Calculated properties

Formula	System	Method	Remark	Result
clean amorphous InGaZnO4 surface	surface O atom (bonded to Ga, and to Mo of the adsorbate; 0.3 Å above the adsorbate-free surface's top heavy atom) beside reacted MoO2Cl2 (split into ClMoO2 (on Ga and O) and Cl (on Zn)), θ = 0.86 nm⁻²	r²SCAN+rVV10	one small patch, and a learned potential made the glass; other products may be lower	bond length O-Ga 1.90 Å; bond length O-Mo (to the adsorbate) 1.78 Å
OH/H-terminated GaAs(110) (one OH on each top-layer Ga, one H on each top-layer As)	surface O atom (bonded to Ga, and to Si of the adsorbate; 0.1 Å below the adsorbate-free surface's top heavy atom) beside the adsorbed product of the step O-H* + SiMe3(NMe2) → O-SiMe3* + HNMe2, θ = 0.74 nm⁻²	r²SCAN+rVV10	the surface is metastable, as it has a lower form; the product may have lower forms	bond length O-Ga 1.80 Å; bond length O-Si (to the adsorbate) 1.64 Å